DFT results

We ran r2SCAN on C_N (site 2 of 2) in β-trisilicon tetranitride (12.5% C) and found that its cell spin magnetic moment is 1 μ_B and its highest spin moment of any atom is 0.400 μ_B.

We ran PBE+D3(BJ) on Bi_Te (site 3 of 4) in MoTe4Br in No. 2 (1 in 16) (remark: doubtful) and found that its cell spin magnetic moment is 0.902 μ_B.

We ran r2SCAN on C substituting for N (next to 1 In and 3 Sc) in ScInN2 in Pmn21 (1 in 16) and found that its cell spin magnetic moment is 1 μ_B and its highest spin moment of any atom is 0.511 μ_B.

When a neutral K vacancy in KNbO3 in Amm2 (30-atom cell) is calculated with PBEsol (remark: doubtful), the cell spin magnetic moment is 0.328 μ_B and the highest spin moment of any atom is 0.031 μ_B.

When a neutral Cd vacancy (site 1 of 2) in Cd2Zn2S3Se in P3m1 (32-atom cell) is calculated with r2SCAN+D3(BJ)-ATM (remark: doubtful: the moment doesn't fit the electron count, so bands are partly filled on this k-mesh), the cell spin magnetic moment is 1.556 μ_B and the highest spin moment of any atom is 0.233 μ_B.

We ran rSCAN on neutral V_As (site 1 of 2) in ordered GaP0.4As0.6 in No. 8 (30-atom cell) (remark: doubtful: the moment doesn't fit the electron count, so bands are partly filled on this k-mesh) and found that its cell spin magnetic moment is 0.889 μ_B and its highest spin moment of any atom is 0.190 μ_B.

We ran LDA on a neutral P-on-Fe antisite in a sheet of FePS3 (30-atom cell) (remark: doubtful: the moment doesn't fit the electron count, so bands are partly filled on this k-mesh) and found that its cell spin magnetic moment is 0.840 μ_B and its highest spin moment of any atom is 0.057 μ_B.

When neutral Br_Pb in lead dibromide in No. 186 (24-atom cell) is calculated with LDA, the cell spin magnetic moment is 2.998 μ_B and the highest spin moment of any atom is 0.826 μ_B.

When neutral Al_P (site 1 of 2) in ordered Ga0.5Al0.5P0.75As0.25 in No. 25 (32-atom cell) is calculated with PBE+D3(BJ) (remark: doubtful), the cell spin magnetic moment is 0.188 μ_B and the highest spin moment of any atom is 0.020 μ_B.

When neutral H_i in ordered PbZr0.5Ti0.5O3 in No. 6 (30-atom cell) is calculated with PBEsol (remark: doubtful), the cell spin magnetic moment is 0.333 μ_B and the highest spin moment of any atom is 0.137 μ_B.

When a neutral F vacancy in LiF in Fm-3m (54-atom cell) is calculated with PBE, the cell spin magnetic moment is 1 μ_B and the highest spin moment of any atom is 0.017 μ_B.

When neutral Te_Sb in antimony tritelluride in No. 166 (under -1% of biaxial strain in the (0001) plane, 35-atom cell) is calculated with revPBE+D3(BJ) (remark: doubtful), the cell spin magnetic moment is 0.000 μ_B and the highest spin moment of any atom is 0.000 μ_B.

When Au_Mn in ilmenite-type manganese metagermanate (1 in 8) is calculated with PBEsol, the cell spin magnetic moment is 4.095 μ_B and the highest spin moment of any atom is 4.372 μ_B.

When neutral In_i in ordered In0.5Al0.5Sb in No. 156 (36-atom cell) is calculated with HSE03, the cell spin magnetic moment is 1 μ_B and the highest spin moment of any atom is 0.043 μ_B.

When neutral V_Zn in ordered Cd0.75Zn0.25Te0.5Se0.5 in No. 35 (32-atom cell) is calculated with PBE (remark: doubtful: the moment doesn't fit the electron count, so bands are partly filled on this k-mesh), the cell spin magnetic moment is 0.738 μ_B and the highest spin moment of any atom is 0.106 μ_B.

When Sb_Zn in defect chalcopyrite zinc gallium sulfide in No. 82 (1 in 5) is calculated with PBEsol, the cell spin magnetic moment is 0.996 μ_B and the highest spin moment of any atom is 0.219 μ_B.